When holes in CaTiTeO6 (P-31c) is calculated with HSE06 with spin–orbit coupling (remark: The holes are so heavy that they may hop rather than move in bands, which the calculation assumes), the Seebeck coefficient α for a doping density of 1e+18/cm³ at 900 K is 879 μV/K, the Seebeck coefficient α for a doping density of 1e+19/cm³ at 900 K is 681 μV/K, the Seebeck coefficient α for a doping density of 1e+20/cm³ at 900 K is 482 μV/K and the Seebeck coefficient α for a doping density of 1e+21/cm³ at 900 K is 283 μV/K.
We ran r²SCAN+U on LuMnO3 (Pnma) (at 300 K) and found that its frequency at which the normalised accumulated lattice thermal conductivity reaches 50% is 63 cm^-1 and its frequency at which the normalised accumulated lattice thermal conductivity reaches 90% is 394 cm^-1.
We ran HSE06 with spin–orbit coupling on p-type transport in Br3CsYb (Pm-3m) (remark: The holes are so heavy that they may hop rather than move in bands, which the calculation assumes) and found that its Seebeck coefficient α for a doping density of 1e+18/cm³ at 300 K is 831 μV/K, its Seebeck coefficient α for a doping density of 1e+19/cm³ at 300 K is 633 μV/K, its Seebeck coefficient α for a doping density of 1e+20/cm³ at 300 K is 435 μV/K and its Seebeck coefficient α for a doping density of 1e+21/cm³ at 300 K is 239 μV/K.
We ran HSE06 with spin–orbit coupling on negative charge carriers (e⁻) in Bi2O7Sr2 (Imma) and found that its peak τ-scaled power factor σS²/τ at 300 K is 2.3 ×10¹⁰ W/(m K² s), its peak τ-scaled power factor σS²/τ at 600 K is 6.3 ×10¹⁰ W/(m K² s) and its peak τ-scaled power factor σS²/τ at 900 K is 11 ×10¹⁰ W/(m K² s).
We ran r2SCAN on Gd3O7Ru (Cmc2_1) and found that its phonon free energy Fph(50 K) is 59 meV/atom, its phonon free energy Fph(100 K) is 57 meV/atom, its phonon free energy Fph(200 K) is 45 meV/atom, its phonon free energy Fph(298 K) is 26 meV/atom, its phonon free energy Fph(600 K) is -71 meV/atom and its phonon free energy Fph(1000 K) is -255 meV/atom.
When Ag3PSe4 (Pmn2_1) is calculated with r2SCAN, the phonon free energy Fph(50 K) is 24 meV/atom, the phonon free energy Fph(100 K) is 16 meV/atom, the phonon free energy Fph(200 K) is -13 meV/atom, the phonon free energy Fph(298 K) is -52 meV/atom, the phonon free energy Fph(600 K) is -218 meV/atom and the phonon free energy Fph(1000 K) is -496 meV/atom.
We ran HSE06 with spin–orbit coupling on p-type transport in cubic perovskite F3HgRb and found that its Seebeck coefficient α for a doping density of 1e+18/cm³ at 300 K is 675 μV/K, its Seebeck coefficient α for a doping density of 1e+19/cm³ at 300 K is 477 μV/K, its Seebeck coefficient α for a doping density of 1e+20/cm³ at 300 K is 278 μV/K and its Seebeck coefficient α for a doping density of 1e+21/cm³ at 300 K is 87 μV/K.
When ordered Hf0.75Zr0.25O2 (P1) is calculated with r2SCAN, the maximum thickness-shear electromechanical coupling coefficient k² is 2.1 %, the highest transverse thin-film piezoelectric coefficient e31,f is 1.48 C m⁻² and the maximum energy harvesting figure of merit is 10.5 GPa.
When Ba2Sn (Pnma) (at 300 K) is calculated with r2SCAN, the frequency below which phonons contribute 50% of κL in 100 nm grains is 31 cm^-1 and the frequency below which phonons contribute 90% of κL in 100 nm grains is 81 cm^-1.
We ran HSE06 with spin–orbit coupling on p-type transport in Se2Te (R-3m) and found that its Seebeck coefficient α for a doping density of 1e+18/cm³ at 900 K is -22 μV/K, its Seebeck coefficient α for a doping density of 1e+19/cm³ at 900 K is 92 μV/K, its Seebeck coefficient α for a doping density of 1e+20/cm³ at 900 K is 358 μV/K and its Seebeck coefficient α for a doping density of 1e+21/cm³ at 900 K is 197 μV/K.
We ran r2SCAN on Ag2S3Si (Cmc2_1) and found that its static k value is 9.
We ran r2SCAN on MgBe2P2 (P-3m1) (at 300 K) and found that its cubic-to-harmonic force ratio in percent at classical thermal displacements is 20, its percentage share of four-phonon interactions in the scattering of heat-conducting phonons is 11 and its coherence contribution to lattice thermal conductivity in percent is 1.
We ran r²SCAN+rVV10 on Bi2OSe2 (Ibam) (remark: has imaginary modes; without LO-TO splitting) and found that its ω_max(Γ) is 412 cm^-1.
When calcium ferrite-type CaAl2O4 (Pnma) is calculated with r2SCAN, the highest polar LO phonon frequency is 812 cm^-1.
When CdF6Pd (R-3) is calculated with r2SCAN, the average frequency weighted by the Cd partial VDOS is 127 cm^-1, the average frequency weighted by the Pd partial VDOS is 279 cm^-1 and the average frequency weighted by the F partial VDOS is 315 cm^-1.
When silver(II) fluorosulfate (P2_1/c) is calculated with r2SCAN, the largest phonon frequency in the Brillouin zone is 1341 cm^-1, the DOS-weighted average phonon frequency ωav is 468 cm^-1, the first-moment Debye temperature is 898 K, the largest gap in the phonon spectrum is 233 cm^-1, the zero-point energy (ZPE) is 87.1 meV/atom and the specific heat at constant volume at 298 K is 0.600 kJ/(kg K).
We ran r²SCAN+rVV10 on AlGaTe4Zn (I-4) (at 300 K) and found that its frequency below which phonons contribute 50% of κL in 100 nm grains is 42 cm^-1 and its frequency below which phonons contribute 90% of κL in 100 nm grains is 81 cm^-1.
We ran r2SCAN on Si6Ti2V (C222) and found that its ħω_ph at 50% of cumulative ρ(77 K) is 28 meV.
When CaAgSeF (P4/nmm) is calculated with HSE06, the ε_inf is 5.21, the refractive index (RI) is 2.28, the double refraction is 0.234, the normal-incidence reflectivity from ε∞ is 0.153 and the optical polarizability is 10.2 Å³ per formula unit.
We ran r²SCAN+rVV10 and r²SCAN on IInTe (P2_1/c) and found that its frequency of the strongest IR mode is 150 cm^-1, its IIR of the strongest band is 92.9 km/mol, its summed IR intensity ΣI_IR is 272 km/mol and its highest polar LO phonon frequency is 199 cm^-1.
We ran r2SCAN on La5Y3O12 (I212121) (at 300 K) and found that its lattice thermal conductivity along the a axis is 5.6 W m⁻¹ K⁻¹, its lattice thermal conductivity along the b axis is 5.6 W m⁻¹ K⁻¹ and its κ_lat (c axis) is 5.5 W m⁻¹ K⁻¹.
When HfZrTiNi3PdAs4 (Pm) is calculated with r²SCAN with spin–orbit coupling (remark: The undoped crystal's own electrons and holes change the coefficient by 10 μV/K or more up to 10²⁰ per cm³ at 300 K, up to 10²¹ at 600 K and up to 10²¹ at 900 K, and the second set's often at heavier doping and lower temperature too. Those values, of which some even have their sign reversed, hang on the overlap, and on giving electrons and holes the same relaxation time. r2SCAN can close a real gap. HSE06 gives these bands no gap), the ni at 300 K is 1.8e+20 cm⁻³, the ni at 600 K is 3.6e+20 cm⁻³ and the ni at 900 K is 6.3e+20 cm⁻³.
When p-type transport in BaGa2O3S (Imm2) is calculated with r²SCAN with spin–orbit coupling (remark: The holes are so heavy that they may hop rather than move in bands, which the calculation assumes), the Seebeck coefficient α for a doping density of 1e+18/cm³ at 900 K is 815 μV/K, the Seebeck coefficient α for a doping density of 1e+19/cm³ at 900 K is 617 μV/K, the Seebeck coefficient α for a doping density of 1e+20/cm³ at 900 K is 418 μV/K and the Seebeck coefficient α for a doping density of 1e+21/cm³ at 900 K is 222 μV/K.
When Ba2Ge (Pnma) is calculated with r2SCAN, the mean onsite force constant of the barium atoms is 44 N/m and the mean onsite force constant of the germanium atoms is 48 N/m.